compound & symmetry & system & functional & remark & result \\
\hline
c-In₂O₃ & - & O-site vacancy, charge +1, spin 1/2, about C1 symmetry, nucleus: In with 6 O at 2.13 to 2.22 Å, 6.74 Å from the atom with the most spin & PBEsol on HSE06 geometries & probably depends on the cell's size & e²Qq/h of ¹¹⁵In -115 MHz; net spin within the atom's Voronoi cell 0.008 electrons \\
InGaZnO4 & P2/m & Ir on Ga's site, Ga and Zn ordered in rows, charge +3, spin 1/2, about Cs symmetry, nucleus: In with 6 O at 2.12 to 2.31 Å, 3.71 Å from the atom with the most spin, mean of 2 alike & r2SCAN on HSE06 geometries & the sign means little, as η is near 1 & e²Qq/h of ¹¹⁵In 159 MHz \\